[PBEsol at r²SCAN's lattice] cubic boron nitride [F-43m, no. 216], O_N–S_N, charge 0, Cs symmetry, atom: the defect's O, with 3 B as neighbours: Einstein frequency along the stiffest axis (all other atoms fixed) = 804 cm⁻¹
[r2SCAN meta-GGA] 4H-carborundum, P_Si–F_i, 4H polytype, charge 0, Cs symmetry, atom: the defect's P, with 4 C as neighbours (remark: further local modes may be missing): Einstein frequency along the stiffest axis (all other atoms fixed) = 516 cm⁻¹, Einstein-oscillator wavenumber ν̃_E for one atom vibrating along its second-stiffest axis in an otherwise rigid lattice = 512 cm⁻¹, Einstein-oscillator wavenumber ν̃_E for one atom vibrating along its axis of smallest force constant in an otherwise rigid lattice = 486 cm⁻¹
[r2SCAN meta-GGA] zinc-blende ZnS, H_i defect, charge +1, C3v symmetry, atom: the defect's H, with 1 S as neighbours: Einstein frequency along the stiffest axis (all other atoms fixed) = 2608 cm⁻¹, Einstein-oscillator wavenumber ν̃_E for one atom vibrating along its second-stiffest axis in an otherwise rigid lattice = 367 cm⁻¹, Einstein-oscillator wavenumber ν̃_E for one atom vibrating along its axis of smallest force constant in an otherwise rigid lattice = 366 cm⁻¹
[r2SCAN meta-GGA] β-gallium sesquioxide, Be_Ga–C_O, charge +1, at a 4-fold site of Ga, 4-fold site of Ga and a 3-fold site of O, C1 symmetry, atom: the defect's C, with 1 O, 1 Be and 1 Ga as neighbours: Einstein frequency along the stiffest axis (all other atoms fixed) = 1119 cm⁻¹, Einstein-oscillator wavenumber ν̃_E for one atom vibrating along its second-stiffest axis in an otherwise rigid lattice = 790 cm⁻¹, Einstein-oscillator wavenumber ν̃_E for one atom vibrating along its axis of smallest force constant in an otherwise rigid lattice = 467 cm⁻¹
[PBEsol at r²SCAN's lattice] monoclinic ZrO2 [P21/c], Cl on O's site next to Sr on Zr's site, charge +3, at a 3-fold site of O, C1 symmetry, atom: the defect's Cl, with 4 O, 3 Zr and 1 Sr as neighbours: largest wavenumber from the one-atom partial Hessian (rest of the 72-site supercell frozen, one k-point) = 464 cm⁻¹
[r2SCAN meta-GGA] hexagonal lanthanum sesquioxide, Si_La–H_i, charge +2, C1 but nearly Cs symmetry, atom: the defect's H, with 1 O and 3 La as neighbours (remark: may depend on the cell's size and k-points): Einstein frequency along the stiffest axis (all other atoms fixed) = 3457 cm⁻¹, Einstein-oscillator wavenumber ν̃_E for one atom vibrating along its second-stiffest axis in an otherwise rigid lattice = 824 cm⁻¹, Einstein-oscillator wavenumber ν̃_E for one atom vibrating along its axis of smallest force constant in an otherwise rigid lattice = 644 cm⁻¹
[r2SCAN meta-GGA] 2H-tungsten(IV) sulfide, N_S–Ta_W, 2H polytype, at the measured lattice, charge 0, Cs symmetry, atom: the defect's N, with 2 W and 1 Ta as neighbours: Einstein frequency along the stiffest axis (all other atoms fixed) = 617 cm⁻¹, Einstein-oscillator wavenumber ν̃_E for one atom vibrating along its second-stiffest axis in an otherwise rigid lattice = 594 cm⁻¹, Einstein-oscillator wavenumber ν̃_E for one atom vibrating along its axis of smallest force constant in an otherwise rigid lattice = 575 cm⁻¹